AM05 gives substitutional Ni in iron (Fe) [I4/mmm] (+3% equibiaxial strain parallel to (001), Ni doping level 12.5%) a density of states within about 0.4 eV of the Fermi level of 0.906 states/eV per atom, a spin polarisation near the Fermi level of -32.67 %, a net spin moment of the cell of 18.88 μB and a largest spin moment on one atom of 2.656 μB.
optB88-vdW predicts that a neutral Si vacancy (site 3 of 3) in NbSi3C4 [P3m1] (32 atoms per supercell) has a density of states within about 0.4 eV of the Fermi level of 0.282 states/eV per atom.
LDA gives nickel (Ni) [Fm-3m] a density of states within about 0.4 eV of the Fermi level of 1.530 states/eV per atom, a spin polarisation near the Fermi level of -61.05 % and a largest spin moment on one atom of 0.600 μB. In the lab, it shows an ordered moment of 0.6 μB (fcc, for Ni, 0 K, neutron diffraction).
r2SCAN predicts that Ta at the Ti position in TiSi2-type titanium digermanide (x_Ta = 25%) has a density of states within about 0.4 eV of the Fermi level of 0.307 states/eV per atom.
PBEsol gives Sb at the Ge position in ThNi2Ge2 [I4/mmm] ((001) biaxial strain ε_∥ = +0.75% (ordered-cell indexing), 1 of 10 sublattice sites) a density of states within about 0.4 eV of the Fermi level of 0.573 states/eV per atom.
PBE predicts that Co at the Ni position in PtNiSi2 [Pmn21] (1 of 8 replaced) has a density of states within about 0.4 eV of the Fermi level of 0.292 states/eV per atom.
LAK gives RuCuAl2 [Cmmm] a density of states within about 0.4 eV of the Fermi level of 0.278 states/eV per atom.
PBE+D3(BJ) predicts that InB3Sb4 [Pmm2] has a density of states within about 0.4 eV of the Fermi level of 0.156 states/eV per atom.
PBE+D3(BJ) gives Ta2WMoS8 [Pmm2] a density of states within about 0.4 eV of the Fermi level of 0.417 states/eV per atom.
r2SCAN predicts that RuIn2 [Fddd] has a density of states within about 0.4 eV of the Fermi level of 0.175 states/eV per atom.
PBE predicts that VCo4Ni3Si4 [Pm] has a density of states within about 0.4 eV of the Fermi level of 0.812 states/eV per atom.
SCAN predicts that a neutral Ge vacancy in GST124 (GeSb2Te4) [R-3m] (28 atoms per supercell) has a density of states within about 0.4 eV of the Fermi level of 0.425 states/eV per atom.
SCAN gives a neutral Si vacancy in orthorhombic platinum silicide [Pnma] (32 atoms per supercell) a density of states within about 0.4 eV of the Fermi level of 0.216 states/eV per atom.
r2SCAN gives substitutional Al in palladium (Pd) [Fm-3m] (1 of 27 replaced) a density of states within about 0.4 eV of the Fermi level of 1.462 states/eV per atom.
r2SCAN+D3(BJ)-ATM gives Zr at the Ta position in VTaC2 [P4/mmm] (1 of 8 replaced) a density of states within about 0.4 eV of the Fermi level of 0.470 states/eV per atom.
PBE predicts that the neutral Si self-interstitial in Si3C [P-4m2] (32 atoms per supercell) has a density of states within about 0.4 eV of the Fermi level of 0.136 states/eV per atom.
vdW-DF-C09 gives copper(II) oxide (CuO) [P42/mmc] a density of states within about 0.4 eV of the Fermi level of 0.550 states/eV per atom.
PBE+D3(BJ) gives the neutral Li interstitial in WNbS2Se2 [P3m1] (24 atoms per supercell) (remark: doubtful) a density of states within about 0.4 eV of the Fermi level of 0.301 states/eV per atom.
r2SCAN+D3(BJ)-ATM gives AlGa3N2P2 [P3m1] a density of states within about 0.4 eV of the Fermi level of 0.054 states/eV per atom.
RPBE gives Fe3CoB4 [Amm2] a density of states within about 0.4 eV of the Fermi level of 0.725 states/eV per atom, a spin polarisation near the Fermi level of -43.42 % and a largest spin moment on one atom of 1.050 μB.
WC predicts that HfTiNbN3 [I4mm] has a density of states within about 0.4 eV of the Fermi level of 0.349 states/eV per atom.
LDA predicts that Cl at the Se position in ZrSeTe [P-3m1] (1 of 8 replaced) has a density of states within about 0.4 eV of the Fermi level of 0.309 states/eV per atom.
LAK predicts that As at the Sn position in RuSn2 [I4/mcm] (x_As = 25%) has a density of states within about 0.4 eV of the Fermi level of 0.444 states/eV per atom.
LDA gives niobium metal (Nb) [Im-3m] a density of states within about 0.4 eV of the Fermi level of 1.313 states/eV per atom.
WC predicts that In3P2As [P-3m1] has a density of states within about 0.4 eV of the Fermi level of 0.467 states/eV per atom.
LDA predicts that SnPb2Ge3 [I-4m2] (remark: doubtful) has a density of states within about 0.4 eV of the Fermi level of 0.153 states/eV per atom.
r2SCAN+rVV10 gives ZrNbCN [R3m] a density of states within about 0.4 eV of the Fermi level of 0.316 states/eV per atom.
PBEsol predicts that a neutral Ir vacancy in IrCo2Ga3 [P4/mmm] (24 atoms per supercell) has a density of states within about 0.4 eV of the Fermi level of 0.505 states/eV per atom, a spin polarisation near the Fermi level of 9.51 %, a net spin moment of the cell of 2.592 μB and a largest spin moment on one atom of 0.400 μB.
PBEsol predicts that Ga at the Al position in antiperovskite Sc3AlC [Pm-3m] (x_Ga = 12.5%) has a density of states within about 0.4 eV of the Fermi level of 0.360 states/eV per atom.
PBE gives the neutral H interstitial in PtCuAl4 [P4/mmm] (24 atoms per supercell) a density of states within about 0.4 eV of the Fermi level of 0.319 states/eV per atom.
LDA predicts that IrCoAl4 [P4/mmm] has a density of states within about 0.4 eV of the Fermi level of 0.370 states/eV per atom.
PBE gives LiCu [P4/mmm] a density of states within about 0.4 eV of the Fermi level of 0.335 states/eV per atom.